Task: estimate the r2SCAN+rVV10 result for the reaction Ga(C2H5)* + 2 F* → Ga vacancy + GaF2(C2H5)(g) at a top Ga atom (originally bonded to 5 F) on fivefold site of GaF₃(011̄2) (2.01 nm² cell) (remark: not checked against measurements; a state may be metastable).
Answer: desorption energy of the etch product 3.94 eV

Task: estimate the RPBE//r2SCAN+rVV10 result for the reaction Al(Me2amd)* + 2 F* → Al vacancy + AlF2(Me2amd)(g) (Me2amd = N,N'-dimethylacetamidinate) at a top Al atom (originally bonded to 5 F) on amorphous AlF₃ model (1.39 nm² cell) (remark: not checked against measurements; one site of one small amorphous model).
Answer: desorption energy of the etch product 1.75 eV

Q: What does ωB97M-V//r2SCAN+rVV10 give for the reaction Hf(PMe3)2* + 4 F* → HfF4(PMe3)2(g) at the added Hf atom (originally bonded to 6 F) on HfF₄(100) plus one HfF₄ unit (1.52 nm² cell) (remark: not checked against measurements; a state may be metastable)?
A: The desorption energy of the etch product is 3.14 eV.

Task: estimate the r2SCAN+rVV10 result for the reaction In(TMEDA)* + 3 F* → In vacancy + InF3(TMEDA)(g) (TMEDA = tetramethylethylenediamine) at a top In atom (originally bonded to 6 F) on InF3(01-12) (1.17 nm² cell) (remark: not checked against measurements).
Answer: desorption energy of the etch product 4.79 eV

Task: estimate the ωB97M-V//r2SCAN+rVV10 result for the reaction ZrCl2* + 2 F* → Zr vacancy + ZrF2Cl2(g) at a top Zr atom (originally bonded to 6 F) on β-ZrF4(-111) (1.80 nm² cell) (remark: not checked against measurements).
Answer: desorption energy of the etch product 2.36 eV

Task: estimate the ωB97M-V//r2SCAN+rVV10 result for the reaction Hf(NH3)2* + 4 Cl* → Hf vacancy + HfCl4(NH3)2(g) at a top Hf atom (originally bonded to 4 O and 3 Cl) on Cl-terminated m-HfO₂(1̄11) (9.2 Cl nm⁻²) (1.31 nm² cell) (remark: not checked against measurements; includes the strain of a crowded layer; may include a rearrangement of the surface).
Answer: desorption energy of the etch product 2.00 eV

Task: estimate the ωB97M-V//r2SCAN+rVV10 result for the reaction Hf(hfac)* + 3 F* → Hf vacancy + HfF3(hfac)(g) at a top Hf atom (originally bonded to 6 F) on amorphous HfF4 (1.39 nm² cell) (remark: not checked against measurements; one site of one small amorphous model).
Answer: desorption energy of the etch product 3.56 eV

Task: estimate the rev-vdW-DF2//r2SCAN+rVV10 result for the reaction Ni(dmae)* + Cl* → Ni vacancy + NiCl(dmae)(g) (dmae = 2-dimethylaminoethoxide) at a top Ni atom (originally bonded to 5 Cl) on NiCl₂ (101̄4) (1.44 nm² cell) (remark: not checked against measurements).
Answer: desorption energy of the etch product 3.04 eV

Task: estimate the rev-vdW-DF2//r2SCAN+rVV10 result for the reaction ZnCl2(PMe3)* + 2 H* (on O) → Zn vacancy holding 2 H + ZnCl2(PMe3)(g) at a top Zn atom (originally bonded to 3 O) on ZnO(101̄0) (wurtzite, P6_3mc, bare surface) (1.34 nm² cell) (remark: not checked against measurements; a state may be metastable).
Answer: desorption energy of the etch product 2.90 eV

Q: What does ωB97M-V//r2SCAN+rVV10 give for the reaction Al(CH3COO)3* + 3 H* (on O) → Al vacancy holding 3 H + Al(CH3COO)3(g) at a top Al atom (originally bonded to 3 O) on clean (0001) facet of α-Al₂O₃ (1.37 nm² cell) (remark: not checked against measurements; a state may be metastable)?
A: The desorption energy of the etch product is 6.19 eV.

Q: What does rev-vdW-DF2//r2SCAN+rVV10 give for the reaction Cu(CO)2* + 2 Cl* → Cu vacancy + CuCl2(CO)2(g) at a top Cu atom (originally bonded to 4 Cl) on CuCl2(001) (1.67 nm² cell) (remark: not checked against measurements; a lower magnetic state may exist; an electron also moves, which the equation doesn't show; its electronic state is in doubt)?
A: The desorption energy of the etch product is 2.05 eV.

Q: What does HSE06-D3(BJ)//r2SCAN+rVV10 give for the reaction Ga(THF)* + 3 F* → Ga vacancy + GaF3(THF)(g) at a top Ga atom (originally bonded to 3 F and 2 O) on F-terminated β-Ga₂O₃(010) (11.6 F/nm²) (1.37 nm² cell) (remark: not checked against measurements; the surface is metastable, as it has a lower form)?
A: The desorption energy of the etch product is 4.70 eV.